Computed values

With r2SCAN, we obtain for SrCa5Te6 (C2/m, monoclinic) a cell length a of 7.885 Å, a length of lattice vector b of 13.66 Å, a c-axis length of 7.884 Å, a D_calc of 4.373 g/cc, an average nearest-neighbor distance ⟨d_NN⟩ of 3.181 Å and a β (conventional cell) of 109.5 deg.

Calculations on Mg3Hg3S4Te2 (P3m1, trigonal) with PBEsol yield a Voigt–Reuss–Hill shear modulus of 14.05 GPa, an E_VRH of 38.48 GPa, an elastic constant C11 of 70.31 GPa, an elastic constant C12 of 42.45 GPa, an elastic constant C13 of 34.03 GPa and an elastic constant C33 of 80.67 GPa.

With PBEsol, we obtain for Bi2CrAlO6 (R3) an average volume per atom of 11 Å³ per atom.

With HSE06, we obtain for SrCuO2 (Cmcm) an average volume per atom of 14 Å³ per atom.

Calculations on Ba2SiS4 (P21/m, monoclinic) (cell parameters taken from Sr2SiS4) with HSE06 yield an average nearest-neighbor distance ⟨d_NN⟩ of 2.374 Å and a mean bond length between the Ba site and its 6 nearest neighbours of 3.123 Å.

With PBEsol, we obtain for TiW2 (Cmme, orthorhombic) a calculated band gap E_g of 0.0 eV.

Calculations on Ru2Co2PtNi (P4/mmm, tetragonal) with PBEsol yield a formation energy of 0.2 eV atom⁻¹.

Calculations on BeZnS2 (R3m, rhombohedral) with DD-RSH-CAM yield a calculated band gap E_g of 4.4 eV.